r²SCAN+rVV10 gives the band of the rock of CH3 bonded to N (the 3rd highest in wavenumber of 4 such; 2 modes per cell) at the reacting site after the step O-H* + SiMe2(NMe2)2 → O-SiMe(NMe2)2* + CH4 on OH-terminated amorphous SiO2 (4.1 OH nm⁻²) (1.5 nm² cell) (remark: not checked against measurements; one small patch, and a learned potential made the glass; the product may have lower forms) an absolute IR intensity A per cell (E-field perpendicular to the surface) of 61 km/mol.

rev-vdW-DF2 gives the band of the symmetric Ru-C stretch of CH bonded to two C and Ru (2 modes per cell) at the reacting site after the step RuCp2 → Ru(C5H5)* + C5H5* on adsorbate-free Ru(0001) (1.0 nm² cell) (remark: not checked against measurements; the product may have lower forms) an absolute IR intensity A per cell (E-field perpendicular to the surface) of 0.0 km/mol.